{"formula": "BiSrPbSbO6", "sg": "F-43m", "xc": "HSE", "lattice constant a [Å]": 8.472, "ρ_calc [g/cm^3]": 7.882, "average nearest-neighbour interatomic distance [Å]": 2.207}
{"formula": "Mo7Ta", "sg": "P4/mmm", "case": "-2.4% uniaxial strain along [110], other dimensions held", "xc": "GGA-PBEsol", "remark": "doubtful", "DOS within ~0.2 eV of EF [states/eV per atom]": 0.510}